formula  space group  system  method  remark  net spin magnetic moment per cell [Bohr magnetons]  highest spin moment of any atom [Bohr magnetons]
BaMg2FeH8  P-3m1, No. 164  neutral Va_H center (1-fold site), 36 atoms per supercell  AM05+U  -  1  0.780
MnSb2S4  P-1, No. 2  Se_S center (site 4 of 4), 1 out of 16  MS2  not the ground state  20  4.360